DFT results

- FrLiAt2 (P4/nmm): r²SCAN+rVV10 energy above hull 10 meV/atom, density 6.03 g/cm³, formation energy with spin-orbit coupling -1.235 eV/atom
- InAsSe3 (C2/m): r²SCAN+rVV10 formation energy -0.30 eV/atom